Computed values

According to LDA on rescaled PBEsol geometries, the (3-1-20) surface of elemental ruthenium (Ru) in P63/mmc (unreconstructed stepped surface, (10-10) terraces with closely spaced top two planes, edge termination second lowest in PBEsol energy, with 5-fold coordinated Ru as its least coordinated atom) (remark: not checked against measurements) has a WF of 4.66 eV. In the lab, Ru (hexagonal close packed, P63/mmc) shows a work function of 4.71 eV.
According to r²SCAN+rVV10//rev-vdW-DF2, the (211) surface of PtAl2 in Fm-3m (remark: not checked against measurements; the surface reconstructs far from this termination) has a WF of 4.39 eV.
According to GGA-PBEsol, Zn_ML/Cu(111) (pseudomorphic) (remark: the added element's arrangement is assumed) has a WF of 4.63 eV.
At the r²SCAN+rVV10//rev-vdW-DF2 level, the (213) surface of vanadium trialuminide (VAl3) in I4/mmm (outer planes as cut: Al/V/Al/Al at depths of 0.0/0.4/0.7/1.1 Å, axes: 3.8 × 3.8 × 8.3 Å) (remark: not checked against measurements) shows a WF of 4.37 eV.
According to rev-vdW-DF2, the (201) surface of PdAl in P213 (outer planes as cut: Pd/Al/Al/Al at depths of 0.0/0.2/0.5/0.9 Å) (remark: not checked against measurements) has a WF of 4.28 eV.
At the rev-vdW-DF2 level, the (101) surface of Rh2Si in Pnma (outer planes as cut: Rh/Rh/Rh/Si at depths of 0.0/0.2/0.4/0.7 Å, number 1 by rising energy of 2 such terminations, which differ deeper down, axes: 5.5 × 3.9 × 7.4 Å) (remark: not checked against measurements) shows a WF of 4.85 eV.
At the optB88-vdW//rev-vdW-DF2 level, the (210) surface of trimolybdenum silicide (Mo3Si) in Pm-3n (outer planes as cut: Mo4Si/Mo/Si/Mo at depths of 0.0/0.5/1.1/1.6 Å) (remark: not checked against measurements) shows a WF of 4.68 eV.
According to r²SCAN+rVV10 on rescaled PBEsol geometries, the (331) surface of titanium(III) nitride (TiN) in Fm-3m (unreconstructed stepped surface with N-terminated (111) terraces, edge termination favoured by PBEsol at midpoint chemical potentials, minimum coordination number 3 (on N), N-deficient by 0.67 atoms per period vs. bulk and terraces) (remark: not checked against measurements) has a WF of 4.21 eV. Measurements on TiN (Fm-3m) find a work function of 3.74 eV.
At the r²SCAN+rVV10 level, Ir(111), with a quarter layer of O in fcc hollows (2×2) shows a WF of 5.76 eV.
According to r²SCAN+rVV10//rev-vdW-DF2, the (111) surface of PtSi in Pnma (outer planes as cut: Pt/Si/Si/Pt at depths of 0.0/0.1/0.2/0.3 Å, axes: 5.7 × 3.6 × 6.0 Å) (remark: not checked against measurements) has a WF of 4.88 eV. Experimentally, PtSi (Pnma) has a work function of 5.4 eV (300 K).
At the RPBE on rescaled PBEsol geometries level, the (2 -1 1) surface of ruthenium monoaluminide (RuAl) in Pm-3m (unreconstructed, vicinal to Al-ended (100), second lowest-energy edge termination in PBEsol at midway chemical potentials, whose least coordinated atom is Al with 4 neighbours, with 1 more Al atom per period than the crystal and its terraces would have) (remark: not checked against measurements) shows a WF of 4.01 eV.
According to RPBE//rev-vdW-DF2, the (100) surface of CuAl intermetallic in C2/m (outer planes as cut: AlCu/Cu/Al/Al at depths of 0.0/1.1/1.2/1.5 Å, axes: 12.1 × 4.1 × 6.9 Å) (remark: not checked against measurements) has a WF of 4.21 eV.